Calculated properties

* tetragonal WSi2: GGA-PBE lattice constant a 3.229 Å, c 7.865 Å [measured: a = 3.212, c = 7.835 Å (MoSi2 type)]
* CaAlSiN3 (No. 9): r²SCANh lattice constant a 9.833 Å, cell parameter along the b axis 5.638 Å, c 5.031 Å, crystallographic angle β 90.12 °